DFT results

Crystal, Symmetry, System, Method, Remark, ΔE_f [eV atom⁻¹]
TiTa, Pmmn, -, optB88-vdW, doubtful: it includes the strain energy of another functional's geometry, 0.06
IrRhCo8, P2/m, 1/1 SL, r2SCAN, doubtful: it includes the strain energy of another functional's geometry, 0.03
Mg4PdPtCu6, R-3m, 1 + 1 superlattice, HSE06, doubtful: it includes the strain energy of another functional's geometry, -0.36
RhAuCd2In2, P4/mmm, 4 + 4 superlattice, PBEsol, -, -0.16
CsRbBr2Cl4, R-3m, 1 + 1 superlattice, r2SCAN, -, -1.28
NiGe2, Fm-3m, -, RPA@r2SCAN, -, -0.06
cubic BaSnO3, Pm-3m, -, LDA, doubtful: it includes the strain energy of another functional's geometry, -2.54
ZnGa2Se2S2, Cmm2, 1/1 SL, HSE06, -, -0.79
Au4AgIn, Cmmm, -, r2SCAN+SOC, doubtful: it includes the strain energy of another functional's geometry, -0.10
HfCoB3, Cmcm, -, r2SCAN+rVV10, -, -0.69
BaNiPdGa, P2/m, 1 + 1 superlattice, SevenNet-0 (machine-learned potential), -, -0.50
HfVTe4, P-3m1, 1/1 SL, SCAN+rVV10, -, -0.60
VNi3, Pmmn, -, TM, doubtful: it includes the strain energy of another functional's geometry, -0.24
HfZrRh2Pd2Ag2, Pmmm, 1/1 SL, PET-OMAD-S (machine-learned potential), -, -0.60
TiVB2, P2_1/m, 4/4 SL, LDA, doubtful: it includes the strain energy of another functional's geometry, -0.90
Mg3ZnSe2S2, Pm, 2/2 SL, vdW-DF2, -, -1.41
SrAt2, P-3m1, -, r2SCAN+D3(BJ), -, -1.96
SrCdSb2, P4/nmm, -, HSE06, -, -0.65
TiNbPd4Al2, P-6m2, 1/1 SL, r2SCAN, -, -0.61
HfTaSi, Pnma, -, SG4, -, -0.79
GeBiSe, C2/m, -, r2SCAN, doubtful: it includes the strain energy of another functional's geometry, -0.08
Sn3Te, P4/mmm, -, rMS-RPBEl, -, -0.08
LaYOs4, Pmma, 2/2 SL, r2SCAN, -, -0.16
TaVIr2, P4/mmm, 1 + 1 superlattice, AM05, doubtful: it includes the strain energy of another functional's geometry, -0.53
In2GaAlSb4, Cm, -, PET-OMAD-S (machine-learned potential), -, -0.08
TaNbIr6, P-3m1, 2/2 SL, LDA, doubtful: it includes the strain energy of another functional's geometry, -0.66
TaNbB3, Amm2, 1/1 SL, LDA, doubtful: it includes the strain energy of another functional's geometry, -0.82
Sc4As2BiSb, R-3m, 1/1 SL, r2SCAN, -, -1.28
TiTaMo4, F-43m, -, TM, doubtful: it includes the strain energy of another functional's geometry, 0.03
Ta2W, P4/mmm, -, PET-OMAD-S (machine-learned potential), -, -0.06
TiSnS4, C2/m, -, HSE06+D3(BJ), doubtful: it includes the strain energy of another functional's geometry, -0.99
RbCs2Cu3P2, R-3m, -, r2SCAN, -, -0.36